{"formula": "Zn₃CdTe₄ (100)", "sg": "P-43m, cubic", "xc": "r2SCAN+rVV10", "surface energy σ [J m-2]": 0.50}
{"formula": "Pt2Zn3Sn2", "sg": "P63/mmc", "xc": "r2SCAN", "average volume per atom [Å³ per atom]": 18.2}
{"formula": "Cu₃Y₂Si", "sg": "Pmm2, orthorhombic", "xc": "r2SCAN", "bulk modulus [GPa]": 91}
{"formula": "MoCaBaF₇ (12-1)", "sg": "P2₁/c, monoclinic", "xc": "r2SCAN+U", "E_vac − E_VBM [eV]": 5.83}
{"formula": "PtCaF₆", "sg": "R-3, rhombohedral", "xc": "an optimally tuned hybrid (PBE-based, with a spin-orbit correction)", "calculated Eg^dir − Eg (optimally tuned hybrid) [eV]": 0.07}
{"formula": "TiV2N", "sg": "P4/nmm", "xc": "HSE06", "calculated VBM–CBM gap [eV]": 0.00}
{"formula": "YNiSn", "sg": "Pnma", "xc": "r2SCAN", "magnetic moment per atom [μB per atom]": 0.00}
{"formula": "Al₃W₂Ge", "sg": "C2, monoclinic", "xc": "r2SCAN", "calculated VBM–CBM gap [eV]": 0.00}
{"formula": "Ag2HgSnTeS3", "sg": "Cm", "xc": "HSE06 with spin-orbit coupling where it matters, at 300 K", "hole density-of-states effective mass (HSE06) [mₑ]": 1.60}
{"formula": "BiZnPt", "sg": "F-43m, cubic", "xc": "r2SCAN", "average volume per atom [Å³ per atom]": 21.4}
{"formula": "CsSbSe₂", "sg": "P2₁/c, monoclinic", "xc": "r2SCAN+rVV10", "bulk modulus [GPa]": 19}
{"formula": "TiIrZn2", "sg": "Pmmn", "xc": "r2SCAN", "bulk modulus [GPa]": 167}
{"formula": "MnRb₂O₄", "sg": "Pnma, orthorhombic", "xc": "r2SCAN", "remark": "the magnetic order is undecided", "largest atomic magnetic moment [μB]": 0.74, "net magnetization [T]": 0.09, "energy gain of the FM state over the most stable alternative spin configuration [meV per magnetic atom]": 1}
{"formula": "orthorhombic TiY₂O₅", "sg": "Pnma, orthorhombic", "xc": "PBE0", "calculated VBM–CBM gap [eV]": 6.03}
{"formula": "Sc₂BC₂", "sg": "I4/mmm, tetragonal", "xc": "r2SCAN", "magnetic moment per atom [μB per atom]": 0.00}
{"formula": "Sb2Se2S", "sg": "R-3m", "case": "Ge on Sb's site", "xc": "the study of a defect (r2SCAN+rVV10, against HSE06's band edges)", "formation energy of the defect with the Fermi level at mid-gap, under growth conditions that favour it [eV]": 0.19}
{"formula": "CoHfGe₂", "sg": "Pbam, orthorhombic", "xc": "PBEsol", "volumetric mass density [g cm⁻³]": 10.80, "decomposition energy ΔEd (compound minus competing phases) [meV per atom]": 18, "D(EF) [per eV per atom]": 0.75}
{"formula": "Hg3Cd8OsTe12", "sg": "P1", "case": "(10-1) surface", "xc": "r2SCAN+rVV10", "surface energy σ [J m-2]": 0.34}
{"formula": "Zn₃Nb₃N", "sg": "Fd-3m, cubic", "xc": "r2SCAN+rVV10", "bulk modulus [GPa]": 190}
{"formula": "CdIn2GeN4", "sg": "I-42m", "xc": "HSE06", "calculated minimum direct energy gap [eV]": 1.19}
{"formula": "Pt5Zn6", "sg": "Immm", "case": "(001) surface", "xc": "RPBE", "RPBE adsorption energy of H [eV]": -0.21, "CO adsorption energy using the revised PBE functional of Hammer, Hansen and Nørskov [eV]": -0.99, "H adsorption energy minus CO adsorption energy (RPBE) [eV]": 0.78}
{"formula": "CaNb3O6", "sg": "Immm", "case": "(101) surface", "xc": "r2SCAN", "depth of the conduction band minimum below the vacuum level in semilocal DFT [eV]": 3.04, "IE (semilocal DFT) [eV]": 3.23}
{"formula": "Be35MoSe36", "sg": "Cm", "xc": "r2SCAN", "bulk modulus [GPa]": 61}
{"formula": "PtTbAs", "sg": "P6₃/mmc, hexagonal", "xc": "r2SCAN", "remark": "4f moments left out", "magnetic moment per atom [μB per atom]": 0.00}